Computed values

[PBEsol] Ta2NbW3C5 (space group P1): formation energy = -0.32 eV per atom
[LDA] MoS2Te2W (space group Cm) (remark: doubtful: it includes the strain energy of another functional's geometry): formation energy = -0.62 eV per atom
[optB86b-vdW] GeSi3W2 (space group Amm2) (remark: doubtful: it includes the strain energy of another functional's geometry): formation energy = -0.20 eV per atom
[PBE] HfMg (space group P-6m2): formation energy = 0.15 eV per atom